DFT results

crystal	space group	case	functional	remark	result
Hf3Mo2Pd	Cmmm	(010) surface, 20.6 Å film	HISS	-	DOS within ~0.2 eV of EF 0.676 states/eV per atom
BaNiSn2 intermetallic	R-3m	(11-20) slab, 6.5 Å thick film	HSE	-	DOS within ~0.2 eV of EF 0.463 states/eV per atom
NiCu5 intermetallic	P-3m1	(10-10) slab, 4.3 Å thick film	r2SCAN+rVV10	-	DOS within ~0.2 eV of EF 0.552 states/eV per atom; spin polarisation of the electronic states near the Fermi level -38.51 %; max. atomic spin moment ms 0.648 Bohr magnetons
IrPtNi3Al5 intermetallic	P4mm	(110) slab, 8.2 Å thick film	HSE	-	DOS within ~0.2 eV of EF 0.330 states/eV per atom
La3Rh2CuIn3 intermetallic	P-62m	(10-10) slab, 6.5 Å thick film	GGA-PBEsol	-	DOS within ~0.2 eV of EF 0.697 states/eV per atom
CrMo2CN2(11-20) surface	P-6m2	5.6 Å thick film	r2SCAN+rVV10	-	DOS within ~0.2 eV of EF 0.528 states/eV per atom
LaNi9In2 intermetallic	P4/mbm	(100) slab, 4.1 Å thick film	r²SCAN	-	DOS within ~0.2 eV of EF 0.878 states/eV per atom; spin polarisation of the electronic states near the Fermi level -58.06 %; max. atomic spin moment ms 0.630 Bohr magnetons
SrAu4CuGa2 intermetallic	R-3m	(10-10) slab, 6.3 Å thick film	HSE	-	DOS within ~0.2 eV of EF 0.325 states/eV per atom
Ru3RhPt2 intermetallic	P3m1	(11-20) slab, 5.4 Å thick film	r2SCAN+D3(BJ)	-	DOS within ~0.2 eV of EF 1.537 states/eV per atom
iridium boride IrB	P4/nmm	(100) slab, 4.3 Å thick film	HISS	doubtful	DOS within ~0.2 eV of EF 0.384 states/eV per atom
Ti3MoAl2 intermetallic	P-3m1	(10-10) slab, 11.6 Å thick film	r²SCAN	-	DOS within ~0.2 eV of EF 0.649 states/eV per atom
scandium tin nitride Sc2SnN	R-3m	(11-20) slab, 8.2 Å thick film	r²SCAN	-	DOS within ~0.2 eV of EF 0.493 states/eV per atom
Pd2AsSe(001) surface	P21/c	5.7 Å thick film	AM05	doubtful: the average over energy may be far from the value at the Fermi level itself, and can even change the other way	DOS within ~0.2 eV of EF 0.580 states/eV per atom
PtSeTe	P21/m	(010) surface, 3.9 Å film	GGA-PBEsol	-	DOS within ~0.2 eV of EF 0.659 states/eV per atom
Sc2PdGa3	P63/mmc	(10-10) surface, 13.7 Å film	HSE	-	DOS within ~0.2 eV of EF 0.524 states/eV per atom
LaCoPO(100) surface	P4/nmm	5.8 Å thick film	GGA-PBEsol	-	DOS within ~0.2 eV of EF 0.330 states/eV per atom; max. atomic spin moment ms 0.000 Bohr magnetons
TiNbAl6	C2/m	-	GGA-PBEsol	-	DOS within ~0.2 eV of EF 0.335 states/eV per atom; Voigt–Reuss–Hill shear modulus 101.5 GPa; E_VRH 238.6 GPa; Poisson's ratio (Voigt–Reuss–Hill average) 0.175; longitudinal wave speed cL in a polycrystal 8.005 km/s; transverse wave speed cT in a polycrystalline solid 5.023 km/s
Ba2Sr2Zn	I4/mmm	(101) surface, 12.1 Å film	SOGGA	-	DOS within ~0.2 eV of EF 1.526 states/eV per atom
copper selenide CuSe2	P63/mmc	(10-10) slab, 9.8 Å thick film	r2SCAN+rVV10	-	DOS within ~0.2 eV of EF 0.538 states/eV per atom
Mg4IrCu2 intermetallic	-	(0001) film, thickness ≈ 14 Å, indices referred to the ordered cell, In substituted for the outermost Mg	r²SCAN	-	DOS within ~0.2 eV of EF 0.418 states/eV per atom
YScCS(11-20) surface	R3m	8.9 Å thick film	GGA-PBEsol	-	DOS within ~0.2 eV of EF 0.247 states/eV per atom
HfTiSe2Te2	Cm	sheet, 2 layers	HSE06+D3(BJ)	-	DOS within ~0.2 eV of EF 0.120 states/eV per atom
SrPd2Al intermetallic	Pmmn	(010) slab, 13.8 Å thick film	DFT-LDA	doubtful	DOS within ~0.2 eV of EF 0.406 states/eV per atom
Zr3Mn2Zn intermetallic	P4/mmm	(110) slab, 4.5 Å thick film	WC	-	DOS within ~0.2 eV of EF 1.298 states/eV per atom; spin polarisation of the electronic states near the Fermi level -22.04 %; max. atomic spin moment ms 1.977 Bohr magnetons